First-principles data

3C-SiC (space group F-43m), P on Si's site next to a vacancy of C, 3C polytype, charge 0, spin 1/2, about Cs symmetry, nucleus: Si with 4 C at 1.88 to 1.89 Å, 3.05 Å from the atom with the most spin, mean of 2 alike by HSE06 => net spin on the atom (in its Voronoi cell) 0.014 electrons, net s spin on the atom (in its PAW sphere) 0.002 electrons, net p spin on the atom (in its PAW sphere) 0.003 electrons, net d spin on the atom (in its PAW sphere) 0.003 electrons
bare hexagonal La2O3(0001), surface O atom (bonded to 3 La, and to C of the adsorbate; 0.5 Å above the adsorbate-free surface's top heavy atom) beside intact adsorbed acetic acid, coverage 0.83 per nm² by HSE06 ΔSCF on r²SCAN+rVV10 geometries (remark: its lab check passed, but had no case like this; at best metastable, as a reacted form is lower; a little less sure, as it converged slowly) => core-level O 1s binding energy (from the vacuum level of the adsorbate-free surface, calibrated to one measured line) 535.23 eV
dissociation of adsorbed Mo(cyclo[C(CHCH3)CHCHCHCH]) into Mo* and cyclo[C(CHCH3)CHCHCHCH]* on Mo(110) by rev-vdW-DF2 => Mo-C distance in the transition state (breaking bond) 3.06 Å, magnitude of the transition state's imaginary frequency (rigid slab) 67 cm-1, net Bader charge on the adsorbate in the transition state -1.33 e, zero-point correction to the forward barrier 0.00 eV
BH2(ads) on F-precovered Ir(211) with an F areal density of 12.8 × 10^14 cm⁻², supercell area of 1.09 nm² by RPBE//rev-vdW-DF2 (remark: the same calculation in rev-vdW-DF2 missed its lab check on clean surfaces; a bond is so stretched that an adsorbate may be little more than its pieces; the layer rearranges into a higher form than its reference, and a lower one may exist) => formation energy (against BH3(g) and H2(g)) -0.95 eV
bare diamond(100), with symmetric dimers (2×1), C atom (bonded to 3 H and C) of intact adsorbed acetic acid, θ = 0.99 nm⁻² by r²SCAN+rVV10 (remark: a lower magnetic state wasn't used; at best metastable, as a reacted form is lower) => shortest bond length C-H 1.08 Å, longest bond length C-H 1.09 Å, bond length C-C 1.51 Å, height above the adsorbate-free surface's top heavy atom 2.5 Å
Zn3/MoS2 monolayer, freestanding, with 1 in 16 top S atoms vacant, most stable structure that is 3D or stands on the surface by r²SCAN+rVV10 => shortest Zn-Zn distance within the cluster 2.40 Å, shortest distance to a surface S atom 2.60 Å, net Bader charge on the cluster 0.74 e, net Hirshfeld spin moment on the cluster 0.2 μB, adhesion energy against the free cluster frozen in this shape (positive if bound) 3.08 eV
adsorbate-free Ge(100) with buckled Ge-Ge dimers in a p(2×2) arrangement, C atom (bonded to O and 2 Co) of intact adsorbed dicobalt hexacarbonyl tert-butylacetylene, θ = 0.78 nm⁻² by HSE06 ΔSCF on r²SCAN+rVV10 geometries (remark: its lab check passed, but had no case like this; partly dissociated, with a bond stretched by over 18%; less sure, as electrons probably drifted into a level that the hole pulls down) => core-level C 1s binding energy (from the vacuum level of the adsorbate-free surface, calibrated to one measured line) 291.75 eV
amorphous oxide of Ga and Zn in the atomic ratio 1:2, O atom (bonded to 3 Zn; 2.81 Å from the defect) at interstitial H (charge -1; as a hydroxyl; nearest metals Ga at 2.5 Å, Zn at 2.6 Å, Zn at 2.7 Å, Zn at 2.8 Å and Ga at 2.8 Å) by HSE06 on r²SCAN geometries (remark: such values missed their lab check; a learned potential made the glass; metals trap two of the electrons, and in HSE06 such forms are almost never as stable as charge +1) => quadrupole coupling C_Q of ¹⁷O 4.40 MHz